PtAu (P4/mmm) was studied in r²SCAN+SOC (remark: doubtful: it includes the strain energy of another functional's geometry), where its energy of mixing from Pt and Au in the Fm-3m structure equals 70.81 meV/atom.
Within HSE06, the (1 0 0) face of Ag₃W₅ (Immm) (8.3 Å slab) is found to have a density of states within about 0.2 eV of the Fermi level of 0.600 states/eV per atom.
The (1 1 0) face of SrSbO₂Cl (P2₁/m) (10.5 Å slab) was studied in r²SCAN+rVV10, where its electron affinity equals 2.67 eV.
Zr₈N₃O₂ (C2/m) was studied in MACE-MPA-0 (machine-learned potential), where its energy of formation equals -1.66 eV/atom.
Within r2SCAN, the (101) surface of Ti3WIr2 (P4/mmm) (8.8 Å film) is found to have a work function of 4.15 eV.
Within HSE06, vanadium substituting for indium in InGaZnO₄ (indium gallium zinc oxide) (R3m) (substitution level 1/4) is found to have a computed gap between filled and empty levels of 1.895 eV, a net spin moment of the cell of 2 μB and a largest spin moment on one atom of 1.892 μB.
The point defect W(Mo) (q = 0) in MoWTa₂ (Fm-3m) (supercell of 32 atoms) was studied in r2SCAN, where its density of states within about 0.4 eV of the Fermi level equals 0.735 states/eV per atom.
Co substituting for Ru in TiRuAl5 (P4/mmm) (1 in 4) was studied in AM05, where its density of states within about 0.4 eV of the Fermi level equals 0.437 states/eV per atom.
V3Cr3Ge2 (R32) was studied in r2SCAN, where its volume equals 12.4 Å³/atom.
Within HSE06, the (0 1 0) face of NaNiO₂ (sodium nickelate) (P2₁/c) (4.5 Å slab) is found to have a largest spin moment on one atom of 1.330 μB.
Within HSE06+D3, an atomically thin sheet of YSiTe₃ (P-31m) (3L) is found to have an ionization energy of 6.15 eV.
Within r2SCAN, NbZr₄C₄ (I4/m) is found to have a density of states within about 0.4 eV of the Fermi level of 0.403 states/eV per atom.